Calculated properties

[PBEsol] Hf3CN2 (C2/m), neutral Hf vacancy (site 2 of 2), 30-atom cell, from the pure elements: formation enthalpy = 4.29 eV